Computed values

[HISS] Ga4Al3P4As3 (space group R3m): calculated E_gap = 2.2 eV
[PET-OMAD-S+D3(BJ) (machine-learned potential)] LiLaNCl (space group R3m) (remark: without LO-TO splitting): highest-frequency Γ mode without LO–TO splitting = 567 cm-1
[r²SCAN] W2CrFe (space group Fm-3m) (remark: doubtful): average Fermi velocity = 2.993 10⁵ m/s
[r2SCAN+rVV10] In2As2STe5 (space group R3m): mean atomic volume = 28 Å3/atom
[r²SCAN] Sc3CoPd2 (space group P4/mmm): E_f = -0.7 eV/atom
[r2SCAN+D3(BJ)-ATM] SrGaAlS4 (space group P4/nbm): mean atomic volume = 23 Å3/atom
[GGA-PBEsol] BaSnSeO6 (space group P312): polycrystalline shear modulus in the Voigt-Reuss-Hill approximation = 41.63 GPa, VRH-averaged elastic modulus E = 109.3 GPa, second-order elastic constant C11 = 202.7 GPa, second-order elastic constant C12 = 100.9 GPa, second-order elastic constant C13 = 51.68 GPa
[GGA-PBEsol] BaSrC4 (space group P-1): polycrystalline shear modulus in the Voigt-Reuss-Hill approximation = 11.83 GPa, VRH-averaged elastic modulus E = 32.65 GPa, highest Gamma-point phonon wavenumber of the calculated cell = 1872 cm-1, alloy formation enthalpy from the C2/c parent compounds BaC2 and SrC2 = 1.118 meV atom⁻¹, Hill-averaged Poisson ratio = 0.380, polycrystalline longitudinal elastic wave velocity vl = 4.085 km/s
[GGA-PBEsol] TaMoN2 (space group P-6): E_f = -0.9 eV/atom
[LDA] NiAs-type BaO, started as P63/mmc: energy difference ΔE vs. the rock salt (B1) structure = -9.59 meV atom⁻¹
[GGA-PBEsol] Ga2PSb (space group C2/m): lowest ω_opt(Γ) (< 0 if imaginary) = 69.57 cm-1
[MVS] MgZnSe2 (space group P3m1): hole effective mass (harmonic mean over directions) = 0.494 m0
[LAK] Cd3HgSSe3 (space group Amm2): E_f = -0.7 eV/atom
[PET-MAD-S 1.6 (machine-learned potential)] Hg6SSe4Te (space group P3m1) (remark: without LO-TO splitting): highest-frequency Γ mode without LO–TO splitting = 239 cm-1
[r²SCAN] Y2InCu3O6 (space group C2/m), at 12 GPa: static dielectric constant ε0 = 9
[PET-OMat-S (machine-learned potential)] Ta2AuMg (space group P4/mmm): E_f = 0.2 eV/atom
[rVV10] stibnite Sb2S3 (space group Pnma), +3% biaxial strain in the (001) plane: calculated E_gap = 1.0 eV [lab value: unstrained Sb2S3 (Pnma): band gap = 1.62 eV]
[HSE06] SrGeNb2O8 (space group C2/m), -3% biaxial strain in the (001) plane: calculated E_gap = 5.6 eV
[r²SCAN] TlBiTe2 (space group R3m) (remark: without LO-TO splitting): highest-frequency Γ mode without LO–TO splitting = 118 cm-1
[HSE06+D3(BJ)] TaOBr2I (space group C2/m): compression modulus = 29 GPa
[PET-MAD-S 1.6 (machine-learned potential)] RbNaPtC2 (space group P3m1): lowest ω_opt(Γ) (< 0 if imaginary) = 29.43 cm-1
[GGA-PBEsol] TiAg2In (space group F-43m): mean atomic volume = 18 Å3/atom
[HSE06] Ru3Al5 (space group P2/m): θD^el = 441.2 K
[optB86b-vdW] YPdAg4 (space group R3m): electronic density of states near the Fermi level (within about 0.2 eV) = 0.543 states/eV per atom